Simulation summary

Task: estimate the r2SCAN result for double perovskite Sr₂YSbO₆ (temperature: 300).
Answer: lattice thermal conductivity along c at 300 K by the Boltzmann equation in r2SCAN 3.57 W/(m K)

Task: estimate the r2SCAN result for Sc2In4O9 (P-3c1) (temperature: 300).
Answer: lattice thermal conductivity along c at 300 K by the Boltzmann equation in r2SCAN 10.20 W/(m K) and rise in the lattice thermal conductivity in r2SCAN at 300 K with one isotope of each element 0.68 %

Q: What does r2SCAN+rVV10 give for ZrOTe (P4/nmm)?
A: The lattice thermal conductivity along c at 300 K by the Boltzmann equation in r2SCAN is 2.09 W/(m K), the free path beyond which half of the heat is carried at 300 K by the Boltzmann equation in r2SCAN is 56.8 nm and the share of the heat-carrying phonons' scattering that is by four-phonon collisions at 300 K by the Boltzmann equation in r2SCAN is 4.0 %.

Q: What does r2SCAN give for YAlSe₃ (P2₁/c) (temperature: 300)?
A: The lattice thermal conductivity along c at 300 K by the Boltzmann equation in r2SCAN is 0.91 W/(m K).

Q: What does r2SCAN+rVV10 give for SrMg₂Sb₂ (P3̄m1) (temperature: 300, grain: 2)?
A: The lattice thermal conductivity along c at 300 K by the Boltzmann equation in r2SCAN is 7.78 W/(m K).

Q: What does r2SCAN give for Y₂HgO₄ (P3̄m1) (temperature: 300)?
A: The lattice thermal conductivity along c at 300 K by the Boltzmann equation in r2SCAN is 6.25 W/(m K).

Q: What does r2SCAN give for langasite-type Sr₃Al₃NbSi₂O₁₄ (temperature: 300)?
A: The lattice thermal conductivity along c at 300 K by the Boltzmann equation in r2SCAN is 3.45 W/(m K).

Task: estimate the r2SCAN result for AgMgGaTe₃ (C222₁) (temperature: 300, grain: 20).
Answer: lattice thermal conductivity along c at 300 K by the Boltzmann equation in r2SCAN 2.18 W/(m K)